Rb2CsKAg4S4 (space group C2/m), +2% biaxial strain in the (100) plane / TASK / calculated lowest direct band-gap energy E_dir: 1.672 eV
Cu2ZnAl2Se5 (space group Cm) / HSE06 hybrid DFT / calculated lowest direct band-gap energy E_dir: 1.702 eV
MgTlO6I (space group P312), at 8 GPa / M08-SO / calculated lowest direct band-gap energy E_dir: 5.872 eV
InAl4P4As (space group R3m), -1% uniaxial strain along [1-100] / HSE06 hybrid DFT / calculated lowest direct band-gap energy E_dir: 2.785 eV
ordered Mg0.5Cd0.5O (space group R3m) / DFT-LDA / calculated lowest direct band-gap energy E_dir: 0.679 eV
Y2HfO5 (space group C2/c) / HSE06 hybrid DFT / calculated lowest direct band-gap energy E_dir: 6.361 eV
sodium hexafluoroniobate(V) (space group Fm-3m) / HSE06 hybrid DFT / calculated lowest direct band-gap energy E_dir: 7.741 eV
K4IClBr2 (space group I-4) / GW (G0W0 from r2SCAN) / calculated lowest direct band-gap energy E_dir: 6.838 eV